freestanding (101)-oriented Hf₀.₅Zr₀.₅O₂ thin film 8 cation layers thick, cut from the ferroelectric orthorhombic Pca2_1 phase, c-axis polarization, alternating hafnium and zirconium planes, uptake of 1 NH₂⁻ per 37 Å² on the positive face and as many H⁺ on the negative face
functional: r2SCAN on r2SCAN+rVV10 geometries
remark: not checked against measurements; the bare film is only metastable
energy change from the bare film (per pair of charges put on the faces, taking up NH3, negative if favorable): -2.491 eV

free-standing (112) slab of tetragonal (P42/nmc) ZrO₂ with 8 cation layers, Miller indices referred to a 3.6 × 3.6 × 5.2 Å cell, 1 HCl adsorbed per 37 Å² surface cell on each side
functional: LDA on r2SCAN+rVV10 geometries
remark: not checked against measurements; the bare film is only metastable; it may have no barrier to the lower form; only metastable
energy change from the bare film (per HCl taken up, negative if favorable): -2.625 eV

free-standing (001) slab of tetragonal (P42/nmc) HfO₂ with 6 cation layers, Miller indices referred to a 3.6 × 3.6 × 5.2 Å cell, 1 HF adsorbed per 25 Å² surface cell on each side
functional: one-shot HSE06 on r2SCAN+rVV10 orbitals and geometries
remark: not checked against measurements; the film left that phase as it relaxed, and what it became depends on the search; the bare film is only metastable
energy change from the bare film (per HF taken up, negative if favorable): -2.610 eV